First-principles data

| Crystal | Space group | Case | Method | Remark | Result |
|---|---|---|---|---|---|
| rock-salt ZrN | Fm-3m | Cl on N's site | r²SCAN | not checked against measurements | relaxation volume 11.8 Å^3; formation energy sensitivity to equibiaxial tensile strain in the (001) plane, ∂E_form/∂ε -305 meV/%; formation energy change per unit tensile strain under [100] uniaxial stress -126 meV/% |
| zirconia | Pca21, No. 29 | Se replacing O, substitutional site 4a, first coordination shell 3 × Zr and 1 × O, average site-to-neighbour distance 2.23 Å | DD-RSH-CAM | - | (2+/4+) transition level above the valence band 2.05 eV; (2+/4+) transition level below the conduction band 4.42 eV; (0/2+) transition level above the valence band 2.80 eV; (0/2+) transition level below the conduction band 3.67 eV |
| monoclinic gallium oxide | - | Ti-O pair (Ti(Ga)–O(i)), ground-state structure at each charge state q | HSE06 | not checked against measurements | minimum principal component of the elastic dipole tensor, charge state +1, Fermi level at the valence band maximum (positive for expansion) 6.5 eV; intermediate principal value of the elastic dipole tensor (positive = expansive) for charge state +1, Fermi level at the VBM 8.9 eV; largest principal elastic dipole component, q = +1, Fermi level referenced to and set at the VBM (positive sign for lattice dilation) 12.1 eV |
| sulfur segregated at the Cu(111)∥Ti(0001) coincidence interface | - | substituting on the most compressed Cu site, one solute atom per 0.66 nm², matched at 4:3 surface cells, rotated by 30°, Ti strained by -0.6% and -0.6% | r²SCAN | not checked against measurements; an idealized interface, with no sites tried inside the Ti | energy of the segregated solute minus that of the solute on a substitutional site in bulk Cu -0.18 eV |
| amorphous HfO2 bearing 6.7 OH groups per square nanometer | - | Cl atom (in ClMoO2; bonded to Mo; accepting an H bond from O) of the adsorbed product of the step O-H* + MoO2Cl2 → O-MoO2Cl* + HCl, coverage 0.84 × 10¹⁴ cm⁻² | r2SCAN ΔSCF on r2SCAN+rVV10 geometries | not checked against measurements; one small patch, and a learned potential made the glass; the product may have lower forms | Cl 2p3/2 CLS vs. Mo-bonded Cl in gas-phase MoO2Cl2 -3.35 eV; Cl 2p3/2 CLS in the initial-state approximation, relative to Cl bonded to Mo in isolated MoO2Cl2 molecules -2.22 eV; screening term in ΔEB(Cl 2p3/2) relative to Mo-bound Cl in MoO2Cl2(g) -1.13 eV |
| amorphous Si2N2O with 1.7 NH2, 3.4 OH and 3.4 NH per nm² | - | reaction N-H* + PH2(tBu) → N-PH2* + isobutane (PH2(tBu) = (tert-butyl)phosphine), 1.18 nm² cell | HSE06-D3(BJ)//r2SCAN+rVV10 | not checked against measurements; its edge-sharing tetrahedra may be unusually reactive; one patch of a glass that a learned potential made; the slab has a lower form | reaction energy before product desorption, relative to the separated reactants -0.49 eV; ΔE_rxn (separated reactants → separated products) -0.21 eV; E(separated products) − E(separated reactants), with the surface annealed -0.35 eV; E_des of the gaseous product 0.28 eV |
| amorphous Al2O3 surface bearing 7.2 OH groups per nm² | - | reaction Mo(CO)6 → Mo(CO)5* + CO at a full inhibitor layer of isopropanol (bound by iPrOH + OH* → C3H7O* + H2O; 3.6 per nm²), cell footprint 1.11 nm², gas pressure set to 10 Pa | transition-state theory on r2SCAN+rVV10 | not checked against measurements; a surface atom is drawn up, over an unknown barrier; from a constrained structure, not a true saddle; one patch of a glass that a learned potential made; the final products' energy is unknown; the slab has a lower form; with estimated vibrations | log10 of the net rate per site in s⁻¹ at 150 °C, ignoring competing reactions -48.1; log10 of the net rate per site in s⁻¹ at 250 °C, ignoring competing reactions -39.0; log10 of the net rate per site in s⁻¹ at 350 °C, ignoring competing reactions -32.7 |
| Si3H8* + Cl* -> SiH3SiH2SiH2* + HCl* step on the Si-terminated NiSi2(111) slab | - | - | r2SCAN+rVV10//rev-vdW-DF2 | not checked against measurements | ΔEr (each adsorbed species calculated separately) 0.68 eV |
| the reaction HI* + O* → OH* + I* on Mo(110) | - | - | harmonic transition-state theory on optB88-vdW//rev-vdW-DF2 | the same calculation in rev-vdW-DF2 missed its lab check on barriers | log10 of the forward rate coefficient in s⁻¹ per surface site at 200 °C, for unit coverages of the reactants 11.6; log10 of the forward rate coefficient in s⁻¹ per surface site at 300 °C, for unit coverages of the reactants 11.8; log10 of the forward rate coefficient in s⁻¹ per surface site at 400 °C, for unit coverages of the reactants 11.9; log10 kb (s⁻¹ per site, unit coverages) at 300 °C 1.6 |
| the aqueous conversion of [Ta(CH4N2O)(OH)5] (octahedral, singlet, ligand bound by 1 carbonyl O) to [TaO(CH4N2O)(OH)3] (trigonal bipyramidal, singlet, ligand bound by 1 carbonyl O) | - | balanced by liquid water; ligand, in any protonation state: urea | r2SCAN-D4/SMD//B3LYP-D4 with no outer waters | not checked against measurements | ΔG° at 25 °C 12.4 kJ/mol |
| otherwise hydrogen-terminated Ge(001) 2x1 surface | - | reaction Cl* + H* → HCl(g) (recombinative desorption) at the two atoms of one dimer (Ge-Cl and Ge-H), surface supercell of 2.56 nm² | rev-vdW-DF2//r2SCAN+rVV10 | not checked against measurements | energy change of reaction, final state = separated products 1.72 eV |
| O migration along the Σ9 (221)[1-10] symmetrical tilt grain boundary in fcc Rh | - | - | PBEsol | the same calculation in r2SCAN missed its lab check | activation energy Q for diffusion parallel to [1-10], incl. any defect formation 0.18 eV; activation energy Q for diffusion parallel to [11-4], incl. any defect formation 1.74 eV; activation energy in the easiest direction minus the bulk value -1.30 eV; activation energy of the triple product sδD_gb minus that of bulk diffusion (easiest direction) -2.54 eV |
| low-density amorphous structure of InGaZnO4 at 5.24 grams per cubic centimetre | - | O atom (neighbours Ga at 1.89 Å (which has 3 O), Zn at 1.97 Å (4 O), In at 2.04 Å (5 O); 3.16 Å from the defect) at an O vacancy (charge +1; the missing O was bonded to 2 Ga and 1 Zn; nearest metals Zn at 1.8 Å, Ga at 1.8 Å, Ga at 2.8 Å, Ga at 3.7 Å and In at 3.9 Å) | LAK on r2SCAN geometries | a learned potential made the glass; this form is never the stable one in HSE06 | integrated s spin density within the atom's PAW sphere 0.005 electrons; on-site p spin magnetisation within the PAW radius 0.059 electrons |
| formation of TiCl2* and N(CH3)2* from Ti(N(CH3)2)Cl2* on the Al-terminated (110) facet of γ-phase TiAl | - | - | harmonic transition-state theory on optB88-vdW//rev-vdW-DF2 | the same calculation in rev-vdW-DF2 missed its lab check on barriers | log10 of the forward rate constant in s⁻¹ at 200 °C 3.2; log10 of the forward rate constant in s⁻¹ at 300 °C 4.9; log10 of the forward rate constant in s⁻¹ at 400 °C 6.1; log10 kb (s⁻¹ per site, unit coverages) at 300 °C 7.7 |
| ruthenium | P63/mmc, No. 194 | (0001) cleavage through a layer of substitutional S on Ru sites, S coverage 3.95 atoms nm⁻² or 1 per 4 primitive 1×1 cells, no net cell charge, cleavage through a 2.13 Å interlayer gap | r²SCAN | - | traction at a rigid opening displacement of 2.2 Å 5.87 GPa |
| process HfCl2(OH)(g) + e⁻ → HfCl(OH)(g) + Cl⁺(g) + 2e⁻ | - | - | PBE0-D3(BJ)//ωB97X-D3(BJ) | not checked against measurements; the spin-orbit correction may lower a closed shell slightly too much | thermodynamic threshold (T = 0 K) 18.28 eV |
| CHNH2* on Cu(111) | - | - | rev-vdW-DF2 | - | shortest C–Cu bond length between adsorbate and surface 2.02 Å; d(C–H) in the adsorbate 1.10 Å; d(C–N) in the adsorbate 1.34 Å; d(N–H) in the adsorbate 1.02 Å |
| amorphous SiO2 surface bearing 4.1 OH groups per nm² | - | reaction C6H12BO3* + H* → C6H13BO3 at a full inhibitor layer of pinacolborane (bound by HBpin + H* → BC6H12O2* + H2; 2.8 per nm²), supercell area of 1.45 nm² | optB88-vdW//r2SCAN+rVV10 | r2SCAN+rVV10 missed its lab check on layers' densities and losses; one patch of a glass that a learned potential made; the reference surface relaxed to a lower form; the slab has a lower form | activation barrier 1.66 eV; reaction energy to the adsorbed products 1.34 eV; overall reaction energy to the desorbed, non-interacting products 2.25 eV; E_des of the gaseous product 0.92 eV |
| threefold-coordinated Si atom bonded to two Si and one O, close to the SiO2/Si(001) interface | - | 1.2 Å into the Si from interface 1, total charge 0, reaction: Si-H + H2O → Si-OH + H2 | r²SCAN | one path at one site in one model; not checked against measurements | ΔEIS relative to a lone neutral passivated DB and H2O gas -0.45 eV; ETS − [E(neutral passivated site) + E(H2O, gas)] 0.86 eV |
| otherwise H-covered Si(110) | - | reaction Sb(CH3)3(g) → Sb(CH3)2* + CH3* (dissociative adsorption) at two bonded surface atoms (bare Si and bare Si), 1.25 nm² cell | rev-vdW-DF2//r2SCAN+rVV10 | r2SCAN+rVV10 missed its lab check on barriers | Ea from the adsorbed state 1.75 eV; transition state energy with respect to the isolated reactants 0.60 eV; reverse barrier 3.04 eV |
| θ-CuAl2(110) homojunction with Al/Al2 terminations and an interfacial H coverage of 8.2 atoms nm⁻² | - | stack given from the bottom upwards, close-packed rows aligned | r²SCAN | this method missed its lab check; an idealized interface | separation energy per unit area at the weakest plane 1.61 J/m2 |
| metathesis reaction IrCl(CO)3 + AlH3 → IrH(CO)3 + AlH2Cl in the gas phase | - | - | ωB97X-D3(BJ) | - | length of the reacting Ir–Cl bond in the first reactant 2.33 Å; BO_Mayer(Ir–Cl) of the reacting bond in reactant 1 0.75; net charge on the Ir atom in reactant 1 by Hirshfeld partitioning 0.00 e; length of the reacting Al–H bond in the second reactant 1.59 Å; MBO of the reacting Al–H bond in reactant 2 0.95; aluminum partial charge in reactant 2 (Hirshfeld scheme) 0.49 e |
| reaction 2 Rh(CH2CHCH2)(CO)2(g) + 5 Al(CH3)3(g) → Rh2Al5(s) + 21/2 C2H2(g) + 4 CO(g) + 17 H2(g) | - | - | ωB97M-V with measured sublimation enthalpies and rev-vdW-DF2's formation energy of the solid | this method missed its lab check | ΔHr at 298 K 23.57 eV |
| gas-phase dissociative electron attachment e⁻ + iPrCpH → C8H11⁻ (SMILES C[C](C)C1=CC=CC1) + H | - | parent molecule: 1-isopropylcyclopentadiene | CCSD(T)//ωB97X-D3(BJ) | not checked against measurements | thermodynamic threshold (T = 0 K) 2.86 eV |